DFT results

* Sr₃Ga₃Ge₂TaO₁₄ (space group P321, trigonal), point defect V_Ge⁰, 46-atom supercell, referenced to the pure elements: MACE-MPA-0 (machine-learned potential) formation energy E_f 9.63 eV
* LiZrPtGa (space group F-43m), (110) surface, 11.1 Å film: WC work function 3.24 eV
* CoFeMnTi (space group F4̄3m, cubic): TM (remark: doubtful) total magnetic moment per atom 1.05 μB/atom
* CaPd2P2 (space group P2/m): optB88-vdW electronic density of states near the Fermi level (within about 0.4 eV) 0.371 states/eV per atom